{"compound": "Cs5Au2", "space_group": "C2/c, monoclinic", "method": "r²SCAN", "EFG Vzz (Au) [×10²¹ V/m²]": 1.71, "asymmetry parameter η of the Au EFG tensor": 0.80, "absolute value of the nuclear quadrupole coupling constant of gold [MHz]": 22.6, "highest ν_NQR(Au) [MHz]": 12.4}
{"compound": "Li2Ag2Au2InAl", "space_group": "P-4m2, tetragonal", "system": "197Au Mössbauer spectrum", "method": "r²SCAN", "gold quadrupole splitting Δ [mm/s]": -0.22, "EFG Vzz (Au) [×10²¹ V/m²]": -1.96, "asymmetry parameter η of the Au EFG tensor": 0.64}
{"compound": "SrCaNi2As2", "space_group": "P-3m1, trigonal", "method": "r²SCAN", "light transmittance τv of a 10 nm layer [%]": 48}
{"compound": "Ba8IrPtAu2", "space_group": "P2/m, monoclinic", "method": "r²SCAN", "EFG Vzz (Ir) [×10²¹ V/m²]": -5.87, "asymmetry parameter η of the Ir EFG tensor": 0.05, "absolute value of the nuclear quadrupole coupling constant of iridium [MHz]": 116, "highest ν_NQR(Ir) [MHz]": 57.9, "EFG Vzz (Pt) [×10²¹ V/m²]": -9.09, "asymmetry parameter η of the Pt EFG tensor": 0.33}
{"compound": "Sc5Mg2Pt2In", "space_group": "P4/mbm, tetragonal", "method": "r²SCAN", "EFG Vzz (Pt) [×10²¹ V/m²]": 24.0, "asymmetry parameter η of the Pt EFG tensor": 0.09}
{"compound": "AgMg2AlSe4", "space_group": "I-42m, tetragonal", "method": "r2SCAN+rVV10 and r2SCAN", "hole-polaron mass m_pol [m0]": 2.9}
{"compound": "Sr2BiScO6", "space_group": "P21/c, monoclinic", "system": "Sn-for-Bi substitution, in the growth that favours it most", "method": "r2SCAN with HSE06 band edges", "formation energy with the Fermi level at midgap [eV]": 0.27}
{"compound": "Ba2As", "space_group": "Cmce, orthorhombic", "method": "r2SCAN+rVV10", "EFG Vzz (Ba) [×10²¹ V/m²]": 0.99, "asymmetry parameter η of the Ba EFG tensor": 0.03, "absolute value of the nuclear quadrupole coupling constant of barium [MHz]": 5.63, "highest ν_NQR(Ba) [MHz]": 2.82, "EFG Vzz (As) [×10²¹ V/m²]": 2.71, "asymmetry parameter η of the As EFG tensor": 0.06}
{"compound": "AuAlTe2", "space_group": "P42/m, tetragonal", "system": "197Au Mössbauer spectrum", "method": "r2SCAN+rVV10", "gold quadrupole splitting Δ [mm/s]": -5.10, "EFG Vzz (Au) [×10²¹ V/m²]": -47.9, "asymmetry parameter η of the Au EFG tensor": 0.15}
{"compound": "Ag2SnF6", "space_group": "P42/mnm, tetragonal", "method": "r2SCAN + SOC", "remark": "The undoped crystal's own electrons and holes change the coefficient by 10 μV/K or more up to 10¹⁸ per cm³ at 900 K, and the second set's often at heavier doping and lower temperature too. Those values hang on the gap, and on giving electrons and holes the same relaxation time. r2SCAN usually makes a gap too narrow. HSE06 gives these bands a gap of 3.17 eV; The holes are so heavy that they may hop rather than move in bands, which the calculation assumes", "Seebeck coefficient S (undoped, DOS scattering, 900 K) [μV K⁻¹]": -879}
{"compound": "Bi2Sn5S8", "space_group": "P-3m1, trigonal", "system": "positive charge carriers (holes)", "method": "r2SCAN + SOC", "remark": "The undoped crystal's own electrons and holes change the coefficient by 10 μV/K or more up to 10²⁰ per cm³ at 300 K, up to 10²⁰ at 600 K and up to 10²⁰ at 900 K, and the second set's often at heavier doping and lower temperature too. Those values hang on the overlap, and on giving electrons and holes the same relaxation time. r2SCAN can close a real gap. HSE06 gives these bands no gap", "maximum PF/τ at 300 K [×10¹⁰ W/(m K² s)]": 4.0, "maximum PF/τ at 600 K [×10¹⁰ W/(m K² s)]": 8.8, "maximum PF/τ at 900 K [×10¹⁰ W/(m K² s)]": 16}
{"compound": "MoI3", "space_group": "P63/mcm, hexagonal", "method": "r2SCAN + SOC", "magnetocrystalline anisotropy energy per unit volume [MJ/m³]": -0.17, "magnetic anisotropy energy (MAE) [meV per magnetic atom]": -0.16}
{"compound": "MgNiPd2", "space_group": "P4/mmm", "method": "r2SCAN + SOC", "magnetocrystalline anisotropy energy per unit volume [MJ/m³]": -0.85, "magnetic anisotropy energy (MAE) [meV per magnetic atom]": -0.30}
{"compound": "SrIr2As2", "space_group": "I4/mmm, tetragonal", "method": "r²SCAN", "EFG Vzz (Ir) [×10²¹ V/m²]": 5.12, "asymmetry parameter η of the Ir EFG tensor": 0.00}
{"compound": "CdI2-type GeI2", "method": "r2SCAN+rVV10 and r2SCAN", "hole-polaron mass m_pol [m0]": 3.7}
{"compound": "Bi4GeSe7", "space_group": "P-3m1, trigonal", "system": "positive charge carriers (holes)", "method": "HSE06 + SOC", "thermoelectric power (TEP) at 900 K with doping of 1e+18 per cubic centimetre [μV K⁻¹]": -44, "thermoelectric power (TEP) at 900 K with doping of 1e+19 per cubic centimetre [μV K⁻¹]": 141}